C8H9NOS (P-1), at 3 GPa by SCAN+rVV10 -> directional harmonic mean hole mass ⟨1/m_h*⟩⁻¹ 2.038 m0
I1 Li1 Ni1 O6 (#149) by PBEsol+U -> directional harmonic mean hole mass ⟨1/m_h*⟩⁻¹ 2.501 m0, Voigt–Reuss–Hill shear modulus 35.13 GPa, E_Hill 90.96 GPa, C11 243.1 GPa, C12 85.64 GPa
Mg2ZrTiO6 (R3), -2.4% biaxial strain in the (11-20) plane by r²SCAN (remark: doubtful) -> directional harmonic mean hole mass ⟨1/m_h*⟩⁻¹ 2.826 m0
CsPbCO3H (#187) by r²SCAN -> directional harmonic mean hole mass ⟨1/m_h*⟩⁻¹ 0.200 m0
caesium oxide (#166) by rev-vdW-DF2 -> directional harmonic mean hole mass ⟨1/m_h*⟩⁻¹ 3.110 m0
AgCd2GaS4 (Pmn21) by PBEsol+D3(BJ) -> directional harmonic mean hole mass ⟨1/m_h*⟩⁻¹ 0.413 m0
tin(IV) sulfide, 2D form, biaxial in-plane strain ε = -1.2% by r²SCAN -> directional harmonic mean hole mass ⟨1/m_h*⟩⁻¹ 0.455 m0, energy difference ΔE with respect to the unstrained lattice 3.741 meV per atom, average in-plane stress σ_2D (+ tensile, − compressive) -1.260 N/m
Cd3 S1 Se2 (#6) by mBJ -> directional harmonic mean hole mass ⟨1/m_h*⟩⁻¹ 0.510 m0
Cd7 Mg1 Te8 (#121) by PBEsol -> directional harmonic mean hole mass ⟨1/m_h*⟩⁻¹ 0.176 m0
wolframite-type magnesium tungsten oxide, uniaxial [100] strain of +0.75% by PBEsol (remark: doubtful) -> directional harmonic mean hole mass ⟨1/m_h*⟩⁻¹ 2.413 m0
Hg4 Pb2 S1 Se5 (#156) by SOGGA11 -> directional harmonic mean hole mass ⟨1/m_h*⟩⁻¹ 1.936 m0
Ba3SSe2 (P-3m1) by r²SCAN -> directional harmonic mean hole mass ⟨1/m_h*⟩⁻¹ 0.571 m0
C4H21NO6 (P21/m), at 2 GPa by rVV10 (remark: doubtful: two programs disagree under rVV10) -> directional harmonic mean hole mass ⟨1/m_h*⟩⁻¹ 3.675 m0
Al1 Ga1 Te2 (#8), (001) biaxial strain, ε_∥ = +3%, ε_⊥ = 0 by GLLB-SC -> directional harmonic mean hole mass ⟨1/m_h*⟩⁻¹ 0.416 m0
In2Ga2SSe3 (Pm), -2.4% biaxial strain in the (001) plane by EV93 -> directional harmonic mean hole mass ⟨1/m_h*⟩⁻¹ 0.464 m0
Cd1 Na2 S1 Te1 (#156) by LDA -> directional harmonic mean hole mass ⟨1/m_h*⟩⁻¹ 0.308 m0